Calculated properties

SevenNet-l3i5 (machine-learned potential) predicts that TiTa2Mn (P4/mmm) has a shear modulus (Hill average) of 17.61 GPa, a Young's modulus (Hill average) of 51.17 GPa, an elastic constant C11 of 240.7 GPa, an elastic constant C12 of 165.2 GPa, an elastic constant C13 of 164.9 GPa and an elastic constant C33 of 187.1 GPa.
optPBE-vdW predicts that GaAl2BSb4 (Pm) has a shear modulus (Hill average) of 33.87 GPa, a Young's modulus (Hill average) of 83.82 GPa, a Poisson's ratio (Hill average) of 0.237, a Vickers hardness (empirical estimate) of 5.115 GPa and a longitudinal speed of sound in a polycrystal of 4.556 km/s.
PET-MAD-S 1.6+D3(BJ) (machine-learned potential) predicts that AuGeAs (No. 160) has a shear modulus (Hill average) of 27.91 GPa, a Young's modulus (Hill average) of 72.92 GPa, an elastic constant C11 of 83.49 GPa, an elastic constant C12 of 26.04 GPa, an elastic constant C13 of 32.60 GPa and an elastic constant C33 of 301.2 GPa.
PET-OMat-S+D3(BJ) (machine-learned potential) predicts that BeZn2S3 (R3m) has a shear modulus (Hill average) of 39.08 GPa, a Young's modulus (Hill average) of 101.0 GPa, an elastic constant C11 of 132.7 GPa, an elastic constant C12 of 57.73 GPa, an elastic constant C13 of 44.84 GPa and an elastic constant C33 of 171.5 GPa.
PET-OMat-S (machine-learned potential) gives Sc2Ru3Ni (No. 166) a shear modulus (Hill average) of 57.22 GPa, a Young's modulus (Hill average) of 155.0 GPa, an elastic constant C11 of 266.5 GPa, an elastic constant C12 of 181.5 GPa, an elastic constant C13 of 106.7 GPa and an elastic constant C33 of 281.6 GPa.
PET-MAD-S 1.6 (machine-learned potential) gives V4Pd (No. 139) a shear modulus (Hill average) of 46.07 GPa, a Young's modulus (Hill average) of 126.3 GPa, an elastic constant C11 of 222.4 GPa, an elastic constant C12 of 127.8 GPa, an elastic constant C13 of 132.2 GPa and an elastic constant C33 of 231.8 GPa.
PET-OMat-S (machine-learned potential) gives CoCuAl2 (No. 123) a shear modulus (Hill average) of 62.96 GPa, a Young's modulus (Hill average) of 164.8 GPa, an elastic constant C11 of 265.2 GPa, an elastic constant C12 of 46.72 GPa, an elastic constant C13 of 122.8 GPa and an elastic constant C33 of 180.1 GPa.
AM05 gives K2CaCdSb2 (P-4m2) a shear modulus (Hill average) of 12.60 GPa, a Young's modulus (Hill average) of 31.55 GPa, an elastic constant C11 of 46.02 GPa, an elastic constant C12 of 9.15 GPa and an elastic constant C13 of 12.31 GPa.
PET-OMAD-S (machine-learned potential) predicts that AuCu2In (No. 123) has a shear modulus (Hill average) of 27.48 GPa, a Young's modulus (Hill average) of 76.55 GPa, an elastic constant C11 of 155.9 GPa, an elastic constant C12 of 95.75 GPa, an elastic constant C13 of 111.5 GPa and an elastic constant C33 of 125.3 GPa.
SevenNet-l3i5 (machine-learned potential) predicts that SrRh2Zn (No. 166) has a shear modulus (Hill average) of 18.67 GPa, a Young's modulus (Hill average) of 51.11 GPa, an elastic constant C11 of 174.3 GPa, an elastic constant C12 of 107.5 GPa, an elastic constant C13 of 1.99 GPa and an elastic constant C33 of 90.42 GPa.
PET-OMat-S (machine-learned potential) predicts that Ba3Pt3AlZn2In3 (Cm) has a shear modulus (Hill average) of 16.97 GPa, a Young's modulus (Hill average) of 45.53 GPa, a highest zone-centre vibration of the computed cell of 295.5 cm⁻¹, an energy of mixing from BaPtZnIn and BaPtAlIn in the R3m structure of -0.532 meV/atom, a Poisson's ratio (Hill average) of 0.341 and a longitudinal speed of sound in a polycrystal of 3.045 km/s.
PET-OMAD-S (machine-learned potential) gives TaSi5Mo2Ru4 (No. 139) a shear modulus (Hill average) of 97.34 GPa, a Young's modulus (Hill average) of 258.2 GPa, an elastic constant C11 of 369.8 GPa, an elastic constant C12 of 179.7 GPa, an elastic constant C13 of 187.2 GPa and an elastic constant C33 of 381.9 GPa.
SevenNet-l3i5 (machine-learned potential) predicts that Au2In2BiSb (R3m) has a shear modulus (Hill average) of 5.03 GPa, a Young's modulus (Hill average) of 14.72 GPa, an elastic constant C11 of 76.94 GPa, an elastic constant C12 of 63.87 GPa, an elastic constant C13 of 62.31 GPa and an elastic constant C33 of 79.11 GPa.
PET-MAD-S 1.6 (machine-learned potential) gives TaHfInC (No. 187) a shear modulus (Hill average) of 79.69 GPa, a Young's modulus (Hill average) of 197.2 GPa, an elastic constant C11 of 230.6 GPa, an elastic constant C12 of 68.90 GPa, an elastic constant C13 of 78.40 GPa and an elastic constant C33 of 213.4 GPa.
GFN1-xTB (tight binding) predicts that InGa5NP4As (No. 146) has a shear modulus (Hill average) of 36.28 GPa, a Young's modulus (Hill average) of 92.88 GPa, an elastic constant C11 of 120.5 GPa, an elastic constant C12 of 48.73 GPa, an elastic constant C13 of 36.38 GPa and an elastic constant C33 of 150.3 GPa.
BEEF-vdW gives GeGaSbSe (No. 156) a shear modulus (Hill average) of 11.67 GPa, a Young's modulus (Hill average) of 28.04 GPa, an elastic constant C11 of 70.41 GPa, an elastic constant C12 of 14.94 GPa and an elastic constant C13 of 5.24 GPa.
PET-OMat-S (machine-learned potential) predicts that ordered Mg0.5Cd1.5Rh2Ge (No. 8) has a shear modulus (Hill average) of 36.52 GPa, a Young's modulus (Hill average) of 97.67 GPa, a highest zone-centre vibration of the computed cell of 308.7 cm⁻¹, an energy of mixing from Mg2Rh2Ge and Cd2Rh2Ge in the Immm structure of -0.589 meV/atom, a Poisson's ratio (Hill average) of 0.337 and a longitudinal speed of sound in a polycrystal of 4.198 km/s.
MACE-MPA-0 (machine-learned potential) gives Sc2Au4ZnGa (No. 123) a shear modulus (Hill average) of 17.90 GPa, a Young's modulus (Hill average) of 50.59 GPa, an elastic constant C11 of 131.3 GPa, an elastic constant C12 of 70.22 GPa, an elastic constant C13 of 90.80 GPa and an elastic constant C33 of 105.8 GPa.
PET-OMat-S (machine-learned potential) predicts that CrMn2Pt (No. 123) has a shear modulus (Hill average) of 106.3 GPa, a Young's modulus (Hill average) of 246.2 GPa, an elastic constant C11 of 218.0 GPa, an elastic constant C12 of 38.74 GPa, an elastic constant C13 of 82.40 GPa and an elastic constant C33 of 247.6 GPa.
r2SCAN predicts that pyrite-type RuS2 (Pa-3) (at 3 GPa) has a shear modulus (Hill average) of 136.5 GPa, a Young's modulus (Hill average) of 332.9 GPa, an elastic constant C11 of 455.7 GPa, an elastic constant C12 of 68.64 GPa and an elastic constant C44 of 107.7 GPa.
PET-MAD-S 1.6 (machine-learned potential) gives ScZnGa2 (No. 166) a shear modulus (Hill average) of 34.24 GPa, a Young's modulus (Hill average) of 90.20 GPa, an elastic constant C11 of 146.5 GPa, an elastic constant C12 of 60.70 GPa, an elastic constant C13 of 50.36 GPa and an elastic constant C33 of 127.9 GPa.
PET-OMat-S (machine-learned potential) gives Ba5AsP7 (No. 8) a shear modulus (Hill average) of 17.24 GPa, a Young's modulus (Hill average) of 44.03 GPa, a Poisson's ratio (Hill average) of 0.277, a longitudinal speed of sound in a polycrystal of 3.720 km/s, a transverse speed of sound in a polycrystal of 2.065 km/s and an elastic Debye temperature of 218.2 K.
EAM (force field) predicts that Ta5Pt (No. 12) has a shear modulus (Hill average) of 61.51 GPa, a Young's modulus (Hill average) of 166.6 GPa, a Poisson's ratio (Hill average) of 0.354, a longitudinal speed of sound in a polycrystal of 3.992 km/s, a transverse speed of sound in a polycrystal of 1.899 km/s and an elastic Debye temperature of 243.3 K.
PET-OMAD-S (machine-learned potential) gives B33 HfNi a shear modulus (Hill average) of 47.48 GPa, a Young's modulus (Hill average) of 128.5 GPa, a Poisson's ratio (Hill average) of 0.353, a longitudinal speed of sound in a polycrystal of 4.093 km/s, a transverse speed of sound in a polycrystal of 1.949 km/s and an elastic Debye temperature of 260.3 K.